{"compound": "Ag2Ga2TeSe3", "space_group": "No. 42", "method": "evGW@r2SCAN", "calculated Eg [eV]": 0.61}
{"compound": "V2Ni13", "space_group": "No. 2", "method": "DFT-PBEsol", "Debye temperature from elastic wave velocities [K]": 510.2}
{"compound": "WRh", "space_group": "No. 123", "method": "PET-OMAD-S (machine-learned potential)", "V/N [Å^3/atom]": 14.4}
{"compound": "Mg2Cd3S3Te2", "space_group": "No. 160", "system": "(11-20) surface plane, d_slab = 8.5 Å", "method": "SCAN+rVV10", "remark": "doubtful: it includes the strain energy of another functional's geometry", "surface energy γ [J m-2]": 0.41}
{"compound": "Mn2FeSn", "space_group": "F-43m", "system": "(110) surface, 4.2 Å film", "method": "DFT-HSE06", "total magnetic moment per atom [μB/atom]": 2.83}
{"compound": "FePtPdCu", "space_group": "No. 119", "system": "neutral Cu-on-Fe antisite defect, 32-atom supercell, elemental reference states", "method": "mBEEF", "remark": "doubtful: it includes the strain energy of another functional's geometry", "E_f [eV]": 0.64}
{"compound": "Y4Ga2O", "space_group": "No. 139", "system": "(100) surface plane, d_slab = 4.5 Å", "method": "DFT-r2SCAN", "mean nearest-neighbor separation [Å]": 2.616, "smallest interatomic separation [Å]": 2.272}
{"compound": "AlPSe3", "space_group": "No. 12", "system": "Si incorporated on the P sublattice, sublattice concentration 1/6", "method": "r2SCAN+D3(BJ)", "lattice constant a [Å]": 17.37, "cell parameter along the b axis [Å]": 3.476, "c-axis lattice parameter [Å]": 9.574, "doped-site bond distance d_avg, averaged over the 3 nearest neighbours [Å]": 2.361, "relative change in mean atomic volume [%]": -1.177}
{"compound": "stannite Cu2ZnGeTe4", "system": "C incorporated on the Zn sublattice, sublattice concentration 1/4", "method": "BEEF-vdW", "calculated gap between the highest occupied and lowest unoccupied levels [eV]": 0.000}
{"compound": "Sc3Ir2In3", "system": "(10-10) film, about 13 Å thick (on the ordered crystal's own axes)", "method": "mBEEF", "mean density of states in a window of roughly ±0.2 eV centred on EF [states/eV per atom]": 0.635}
{"compound": "Hf2Nb4C3", "space_group": "No. 12", "method": "DFT-PBEsol", "calculated Eg [eV]": 0.00}
{"compound": "HfNb2CN2", "space_group": "No. 107", "system": "(110) surface plane, d_slab = 6.7 Å", "method": "DFT-HSE06", "calculated Eg [eV]": 0.00}
{"compound": "KRuO3", "space_group": "No. 148", "system": "neutral K vacancy defect, 70-atom supercell, elemental reference states", "method": "DFT-HSE06", "remark": "doubtful: it includes the strain energy of another functional's geometry", "E_f [eV]": 2.17}
{"compound": "macedonite (lead titanate)", "system": "Sb incorporated on the Ti sublattice, sublattice concentration 1/8", "method": "DFT-PBEsol", "remark": "doubtful", "calculated max. energy gap near EF [eV]": 2.013}
{"compound": "rock-salt niobium carbide", "space_group": "No. 225", "system": "Cr incorporated on the Nb sublattice, sublattice concentration 1/16", "method": "DFT-PBEsol", "remark": "doubtful", "ΔE_sub [eV]": 2.12}
{"compound": "PH4I", "space_group": "No. 129", "system": "2D sheet, 2-layer", "method": "DFT (LDA)", "ionization energy [eV]": 6.78}